First-principles data

## vacant O site near the boundary between non-crystalline SiO2 and non-crystalline InGaZnO4 (model 2), 1.2 Å into the amorphous InGaZnO4 from interface 1
HISS results
remark: one site in one model; one charge is only metastable; the defect moves or rebonds away from this site; a lower state of another sort isn't counted; an unsure charge correction; a lower structure may be missing; the same calculation in HSE06 missed its lab check
transition level above valence band of amorphous InGaZnO4 (+2/+1): 5.43 eV